| crystal | system | theory | remark | result |
|---|---|---|---|---|
| Si(110) slab with H atoms on the remaining surface sites | band of the bend of GeH bonded to three Si (2 modes per cell) at the reacting site before the step Cl* + H* → HCl(g) (at two top atoms that face each other across a trough (Ge-Cl and Ge-H)), lateral cell size 1.3 nm² | PBEsol | not checked against measurements; rough, from few k-points | infrared intensity (per cell, summed over both in-plane directions) 450 km/mol |
| uncovered (111) face of silver | band of the rock of CH3 bonded to Si (mixed with the antisymmetric Si-C stretch of CH3 bonded to Si; the 3rd highest in wavenumber of 3 such; 2 modes per cell) at the reacting site after the step SiMe3(NMe2) → SiMe3* + NMe2*, lateral cell size 1.2 nm² | rev-vdW-DF2 | not checked against measurements; the product may have lower forms | infrared intensity (per cell, field normal to the surface) 0.1 km/mol |